Simulation summary

α-Ta2C [P-3m1], dilute limit of Al doping; DFT (r2SCAN) (remark: it replaces Ta; with a chemical potential of -0.64 eV for the replaced atom); heat of solution from its element 1.15 eV
Sc8C4N [R-3m], dilute Pt solute; DFT (r2SCAN) (remark: it replaces N; with a chemical potential of -4.0 eV for the replaced atom); heat of solution from its element -1.44 eV
Ta4N5 [I4/m], dilute limit of Cu doping; DFT (r2SCAN) (remark: it replaces Ta; with a chemical potential of -1.7 eV for the replaced atom); heat of solution from its element 1.61 eV
NiCu7 [Fm-3m], dilute limit of Fe doping; DFT (r2SCAN) (remark: it replaces Cu; with a chemical potential of 0.0 eV for the replaced atom); heat of solution from its element 0.45 eV
L12 Ni3Ge, dilute limit of Pd doping; DFT (r2SCAN) (remark: it replaces Ni; with a chemical potential of -0.19 eV for the replaced atom); heat of solution from its element 0.07 eV
MoGe2 [Pnma], dilute limit of As doping; DFT (r2SCAN) (remark: it replaces Ge; with a chemical potential of -0.14 eV for the replaced atom); heat of solution from its element -0.20 eV
L12 NiPt3 [Pm-3m], dilute Cu solute; DFT (r2SCAN) (remark: it replaces Ni; with a chemical potential of -0.31 eV for the replaced atom); heat of solution from its element -0.53 eV
NiPtZn3Sn2 [P6_3/mmc], dilute limit of Y doping; DFT (r2SCAN) (remark: it replaces Sn; with a chemical potential of -0.09 eV for the replaced atom); heat of solution from its element -1.05 eV
LaRu4Sb12 [Im-3], dilute limit of Te doping; DFT (r2SCAN) (remark: it replaces Sb; with a chemical potential of -0.18 eV for the replaced atom); heat of solution from its element -0.75 eV
C49 TiSi2 [Cmcm], dilute limit of W doping; DFT (r2SCAN) (remark: it replaces Ti; with a chemical potential of -1.64 eV for the replaced atom); heat of solution from its element 0.28 eV
Sc2Te [Pnma], dilute Al solute; DFT (r2SCAN) (remark: it replaces Te; with a chemical potential of -2.72 eV for the replaced atom); heat of solution from its element -1.12 eV
Y4C5 [Pbam], dilute limit of Zn doping; DFT (r2SCAN) (remark: it replaces C; with a chemical potential of -0.58 eV for the replaced atom); heat of solution from its element 1.56 eV
Ta3Al2C [P4132], dilute Cu solute; DFT (r2SCAN) (remark: it replaces Al; with a chemical potential of -0.42 eV for the replaced atom); heat of solution from its element -0.23 eV
SrRh2Ge2 [I4/mmm], dilute B_Ge center; DFT (r2SCAN) (remark: with a chemical potential of -1.63 eV for the replaced atom); heat of solution from its element -0.71 eV
Ti2GeSi3 [C222_1], dilute B_Si center; DFT (r2SCAN) (remark: with a chemical potential of -0.05 eV for the replaced atom); heat of solution from its element 1.67 eV
antiperovskite Mn4N [Pm-3m], dilute O_N center; DFT (r2SCAN) (remark: with a chemical potential of -1.55 eV for the replaced atom); heat of solution from its element -2.43 eV